magnesium palladium fluoride MgPdF4 (No. 65), (010) slab, 13.3 Å film
functional: HISS
WF: 5.85 eV

MgGa3 intermetallic (No. 221), (111) slab, 9.5 Å film
functional: r2SCAN+SOC
remark: doubtful
surface energy σ: 0.54 J m-2

MgNi intermetallic (No. 194), (10-10) slab, 4.3 Å film
functional: LDA
WF: 3.45 eV

SrCaPd4Sn2 intermetallic (No. 187), Ba_Ca, 1 in 4
functional: r²SCAN
substitutional energy: 0.39 eV

Ti5Ni4P4 (P-1)
functional: r²SCAN
unit-cell parameter a: 3.488 angstrom
cell parameter along the b axis: 7.102 angstrom
cell length c: 7.103 angstrom

lutetium palladium platinum silicide Lu2PdPtSi2 (No. 7)
functional: r²SCAN
heat of formation: -1.07 eV/atom

tantalum oxide TaO (No. 221), (110) slab, 6.9 Å film
functional: HSE06
density of states within about 0.2 eV of the Fermi energy: 0.335 states/eV per atom

HfTi2Zn3 intermetallic (No. 123), Va_Zn⁰ (next to 8 Ti and 6 Zn), 24-atom cell
functional: r²SCAN
mean outward NN displacement Δr around the defect: -0.059 angstrom
maximum atomic displacement in the host lattice: 0.111 angstrom